Computed values

HSE06 hybrid DFT predicts that a Mn-on-Si substitution (MnSi) in β-silicon nitride (space group P6₃/m) (charge -2, spin 5/2, about Cs symmetry, nucleus: N with 2 Si at 1.64 Å and 1 Mn at 1.99 Å, 1.99 Å from the atom with the most spin) has an isotropic ¹⁴N hyperfine coupling a of 1.12 MHz, an axial ¹⁴N hyperfine coupling b (A∥ = a + 2b) of 0.45 MHz, a quadrupole coupling eQVzz/h of ¹⁴N of 1.44 MHz, a field-gradient asymmetry η of 0.48, a net spin on the atom (in its Voronoi cell) of 0.074 electrons and a net s spin on the atom (in its PAW sphere) of 0.001 electrons.